DFT results

a-InGaZnO4 model prepared by cooling at 3 K/ps, In atom (bonded to 5 O; 3.69 Å from the defect) at an O vacancy (charge +2; the missing O was bonded to 1 In, 1 Ga and 2 Zn; nearest metals Ga at 1.9 Å, In at 2.1 Å, Zn at 2.5 Å, Zn at 2.5 Å and In at 3.7 Å) by LAK on r²SCAN geometries (remark: such values missed their lab check, which had only other elements; a learned potential made the glass) -> C_Q (e²qQ/h) of ¹¹⁵In 314 MHz
Σ9 (221)[1-10] symmetric tilt grain boundary in diamond-cubic C by GGA-PBEsol (remark: from thin grains and few k-points, so it can be tenths of an eV off) -> highest occupied state energy referenced to the bulk valence-band maximum -0.17 eV, lowest unoccupied level relative to the bulk conduction band minimum -0.03 eV
oxygen–chlorine neutral-atom pair in isolation, lowest electronic state found, head-on collision, by centre-of-mass energy by scalar-relativistic LDA (remark: not checked against measurements) -> closest-approach distance at 1000 eV 0.3355 angstrom, closest-approach distance at 3000 eV 0.2045 angstrom
aqueous Ge–Ge hydrolysis of the germanium model cluster Ge(GeH3)2(OH)–GeH3, 3 further explicit waters, in pure water, direct path with no adduct by PBE0-D3(BJ)/SMD//B3LYP-D4 (remark: this method missed its lab check; rough, as its top isn't a saddle; ωB97M-V's barriers for Ge and SiGe are far above those from measured etch rates) -> activation free energy at 25 °C (largest rise from the reactants or any earlier minimum) 145.5 kJ/mol, log10(k_Eyring/s⁻¹) per bond at 25 °C in pure water -12.7
[010](401) symmetrical tilt boundary in rutile-type SnO2 by r2SCAN meta-GGA (remark: not checked against measurements; a lower structure may exist; the cut leaves faces that lie above the crystal's plain ones) -> separation work 2.25 J/m²
gallium nitride, vacancy–Si defect pair (Vac_Ga–Si_Ga), charge -1, spin 1/2, about C1 symmetry, nucleus: Ga with 4 N at 1.92 to 1.95 Å, 1.93 Å from the atom with the most spin by r²SCAN on HSE06 geometries -> nuclear quadrupole coupling constant (NQCC) of gallium-69 -11.9 MHz, ∫(ρ↑ − ρ↓) dV over the atom's Voronoi cell -0.004 electrons
clean W(110) surface, full inhibitor layer of octylphosphonic acid (bound by OctPO3H2 → PC8H18O3* + ½ H2), 1.48 nm² cell, 5.4 molecules per nm² by optB88-vdW//r²SCAN+rVV10 (remark: r2SCAN+rVV10 missed its lab check on layers' densities and losses; its electronic state is in doubt) -> reaction energy per molecule, averaged over the layer -3.30 eV, ΔE for re-adding the most weakly bound molecule to the layer -3.05 eV
aqueous cleavage of the Si-O bond of Si(OH)3-OSi(OH)3 (a cluster model of SiO2) by water (helped by NH4⁺), 3 further explicit waters, etchant at 1 mol/L, associative path by r²SCAN-D4/SMD//B3LYP-D4 (remark: this method missed its lab check; in ωB97M-V/SMD it lies below a neighboring minimum, so is no barrier from that side) -> Gibbs energy of activation Δ‡G for TS1 measured from the isolated reactants (formation of the Si-O bond, 25 °C) 52.2 kJ/mol, free energy of the hydrogen-transfer transition state TS2 with respect to the isolated reactants at 25 °C 57.9 kJ/mol
bixbyite In2O3 [Ia-3], Cu on In's site, charge 0, spin 1, on the In site with 6 O at a mean 2.18 Å, about S6 symmetry, nucleus: In with 6 O at 2.13 to 2.22 Å, 3.3 Å from the atom with the most spin, mean of 6 alike by HSE06 hybrid DFT -> e²Qq/h of ¹¹⁵In 121 MHz, asymmetry parameter η 0.82, ∫(ρ↑ − ρ↓) dV over the atom's Voronoi cell -0.002 electrons, s-projected spin magnetization within the atom's PAW sphere -0.002 electrons, p-projected spin magnetization within the atom's PAW sphere -0.001 electrons
hydroxylated ZrO2(-111) in the monoclinic phase, with 4.5 bridging OH/nm², tricarbonyl(trimethylenemethane)ruthenium adsorbed on a full inhibitor layer of acetic acid (bound by AcOH + OH* → C2H3O2* + H2O; 4.5 per nm²), 1.33 nm² cell by ωB97M-V//r²SCAN+rVV10 (remark: not checked against measurements) -> energy change on adsorption of the intact molecule (negative if bound) -0.83 eV
reaction Al(CH3CH(CH2)CH3)(CH2CHCH2)* → Al(CH3CH(CH2)CH3)* + CH2CHCH2* on Al/Ni-terminated NiAl(110) by harmonic transition-state theory on rev-vdW-DF2 (remark: this method missed its lab check on barriers; no saddle was found on the path) -> log10 of the forward rate constant in s⁻¹ at 200 °C 9.8, log10 of the forward rate constant in s⁻¹ at 300 °C 10.3, log10 of the forward rate constant in s⁻¹ at 400 °C 10.8, log10 of the reverse rate constant in s⁻¹ at 300 °C, per site at unit coverages 11.0
an isolated pair of neutral C and Ne atoms, lowest electronic state found, spin-unrestricted by scalar-relativistic r²SCAN -> excess of α over β electrons at an interatomic distance of 0.35 Å 2, excess of α over β electrons at an interatomic distance of 0.4 Å 2, excess of α over β electrons at an interatomic distance of 0.45 Å 2, excess of α over β electrons at an interatomic distance of 0.5 Å 2, excess of α over β electrons at an interatomic distance of 0.6 Å 2, excess of α over β electrons at an interatomic distance of 0.7 Å 2
amorphous In-Zn oxide (In:Zn = 5:1), In atom (bonded to 4 O and 1 H; to 6 O without the defect; 1.90 Å from the defect) at interstitial H (charge -1; as H on metal; nearest metals Zn at 1.6 Å, In at 1.9 Å, In at 2.9 Å, Zn at 3.1 Å and In at 3.5 Å) by LAK on r²SCAN geometries (remark: such values missed their lab check, which had only other elements; a learned potential made the glass; usually not the lowest form at this charge) -> C_Q (e²qQ/h) of ¹¹⁵In 350 MHz
gaseous BrF, name: bromine monofluoride by PBE0-D3(BJ)//ωB97X-D3(BJ) (remark: not checked against measurements) -> IE_v 11.67 eV, IE_ad 11.57 eV, EA_v 1.03 eV, AEA 2.45 eV, vertical electron detachment energy of the anion 3.98 eV
Rh(C2H4)2Cp adsorbed on Rh(211) by optB88-vdW//rev-vdW-DF2 (remark: the same calculation in rev-vdW-DF2 missed its lab check; some starts fell apart, so it may be short-lived) -> formation energy (against Rh(C2H4)2Cp(g)) -2.90 eV, formation energy w.r.t. Rh(s) + CH4(g) + H2(g) 7.46 eV
2H-molybdenum diselenide, B substituting for Se, with the pure elements as reservoirs by rev-vdW-DF2 with HSE06 band edges (remark: not checked against measurements) -> formation energy with the Fermi level at midgap 3.05 eV, most stable charge state with the Fermi level at midgap -1 e
regular Si-Si bond with added 2 H near the interface of SiO2 on Si(001) (model 2), 1.9 Å into the Si from interface 1 by r2SCAN meta-GGA (remark: one site in one model; not checked against measurements) -> E_b relative to 2 free H atoms (positive if bound), at fixed charge q = +2 4.67 eV, E_b relative to 2 free H atoms (positive if bound), at fixed charge q = +1 4.45 eV
gas-phase reaction TaOCl3 → TaOCl2 + Cl by a collision-limit estimate on CCSD(T)//PBE0-D3(BJ) (remark: not checked against measurements) -> maximum possible log10 k∞ at 200 °C, k∞ in s⁻¹ -33.9, maximum possible log10 k∞ at 300 °C, k∞ in s⁻¹ -25.0, maximum possible log10 k∞ at 400 °C, k∞ in s⁻¹ -18.7
Li2PdAl [F-43m] by r²SCAN + Boltzmann transport with electron-phonon scattering (remark: this method missed its lab check) -> phonon contribution to the electrical resistivity at 295 K 7.47 μΩ cm, carrier mean free path of the electrons at 295 K, as the ρλ product over the electron-phonon resistivity 11.0 nm
HfMoSi [Pnma], r2SCAN structure, axes b < a < c by LAK + Boltzmann transport with a constant relaxation time (remark: the same calculation in r2SCAN missed its lab check on Hall coefficients for a constant mean free path; a component's sign depends on the scattering that is assumed) -> ordinary R_H at 295 K (H ∥ a, low-field limit, negative if electron-like) -1.10 ×10⁻¹⁰ m³/C, ordinary low-field Hall coefficient R_H for B ∥ b at 295 K (negative for electrons) -7.83 ×10⁻¹⁰ m³/C, R_H (ordinary, B → 0, B ∥ c, T = 295 K, negative if electron-like) 4.07 ×10⁻¹⁰ m³/C, ordinary Hall coefficient R_0 in the weak-field limit at 295 K, averaged over directions (negative for electron-like carriers) -1.62 ×10⁻¹⁰ m³/C
amorphous Si28B24N54C8H10 cell representing SiBCN with 8 at.% H, reaction B-N + H2 → B-H + H-N of one molecule with one B-N bond, at one 1.46 Å bond picked for a low transition state, with the attacked B bonded to 1 N and 2 C, and the leaving N to 1 B and 2 Si at angles of 98° and 130° to the bond, before the molecule comes by r²SCAN+rVV10 (remark: the glass is a bond-switching model) -> attacked-B Bader charge 1.93 e, net atomic charge of the leaving N from Bader analysis -2.31 e
indium phosphide [F-43m], 1/6[11-2](111) slip, in the glide set, under 2% tensile biaxial strain in the plane by r2SCAN meta-GGA -> slip vector magnitude 2.460 angstrom
LiPd2Tl [I4/mmm] by r²SCAN + Boltzmann transport with electron-phonon scattering (remark: this method missed its lab check) -> electron-phonon resistivity at 295 K along [100] 8.02 μΩ cm, phonon-limited electrical resistivity along c at 295 K 3.06 μΩ cm, electron-phonon resistivity ρ_e-ph at 295 K (inverse of the orientationally averaged conductivity) 5.20 μΩ cm, carrier mean free path of the electrons at 295 K, as the ρλ product over the electron-phonon resistivity 23.0 nm
rubidium–cadmium neutral-atom pair in isolation, lowest electronic state found, relative to the separate atoms by scalar-relativistic Hartree-Fock (remark: not checked against measurements) -> E_int at R = 3.5 Å 0.255 eV